Within DFT-r2SCAN, the Mo-Ni-Pt compound MoNi6Pt (Fmmm, #69) (remark: metallic, and in good metals electrons carry most of the heat) is found to have a K/μ of 2.68, a longitudinal acoustic velocity of 5.67 km/s, a speed of sound (transverse waves) of 2.83 km/s, an average speed of sound of 3.17 km/s, a Debye characteristic temperature of 416 K and a minimal lattice thermal conductivity (k_min) of 1.2 W m-1 K-1. the iron cobalt boride Fe2CoB2 (P4/mbm, #127) was studied in DFT-r2SCAN, where its unscreened Drude plasma frequency ħω_p equals 4.62 eV, its lowest unscreened intraband plasma energy over electric-field directions equals 4.14 eV, its fraction of incident sunlight absorbed by an opaque specimen equals 42 %, its luminous transmittance of a 10 nm thick film equals 23 % and its ⟨ε2^inter⟩ (800–2500 nm) equals 35.